Simulation summary

r2SCAN+U run on SrLaAlVO6 in I-4m2 finished: formation energy = -3.3 eV per atom
r2SCAN+rVV10 run on B3AsO6 in C2 finished: formation energy = -2.2 eV per atom